We ran r²SCAN on the (0001) surface of Ti2Sn [P63/mmc] and found that its work function is 3.51 eV.
We ran PBEsol+DMFT at 600 K on IrNiO₆Sr₂ [No. 87] and found that its magnetic-ion contribution to the states at the poorer edge of the DMFT gap (0 if there is no gap or a wide band sets it) is 0.00 %.